formula, symmetry, case, method, remark, result
hexagonal WMo₂VTe₈, P6̄m2, "neutral antisite vanadium on the Te sublattice (site 1 of 4), 36-atom cell, from the pure elements", r2SCAN meta-GGA, doubtful: it includes the strain energy of another functional's geometry, defect formation enthalpy ΔH_f 2.58 eV
trigonal Ga₄NP₂As, P3m1, "(112̄0) surface plane, 5.6 Å film", PET-OMat-S (machine-learned potential), -, surface energy per unit area 0.46 J m-2
MgZrRhZn, F-43m, "(110) surface, 9.1 Å film", DFT-LDA, -, mean density of states in a window of roughly ±0.2 eV centred on E_F 0.786 states/eV per atom
tetragonal SrPdTe, I4₁md, -, PET-OMAD-S (machine-learned potential), -, frequency of the lowest Γ-point optical mode (negative values denote imaginary frequencies) 48.18 cm-1
triclinic MgAuF₅, P1̄, "neutral antisite Au on the Mg sublattice, 28-atom cell, from the pure elements", r2SCAN meta-GGA, -, defect formation enthalpy ΔH_f 9.02 eV
Sn2Ge2Si3, Cm, "neutral Sn vacancy (next to 3 Si and 1 Sn), 42-atom cell, from the pure elements", DFT (PBEsol), doubtful: a label or description may not fit the structure that was computed, defect formation enthalpy ΔH_f 0.66 eV
Pt5Pd7, Cm, "Cu substituting for Pd (site 4 of 7), 1 in 21", r2SCAN meta-GGA, -, cell length a 11.72 Å; unit cell dimension b 3.922 Å; c 8.731 Å; average distance from the impurity site to the 12 nearest atoms 2.732 Å; relative change in volume per atom -0.516 %
orthorhombic PdAu₄In₂, Cmmm, "neutral vacancy on the Au sublattice (site 1 of 2), 28-atom cell", HSE06 hybrid DFT, -, mean density of states in a window of roughly ±0.4 eV centred on E_F 0.309 states/eV per atom